r2SCAN+rVV10 run on KNbWO6 [Ima2] finished: cell volume per atom = 16 Å³/atom
PBE run on TaW3 [P4/mmm] finished: cell volume per atom = 17 Å³/atom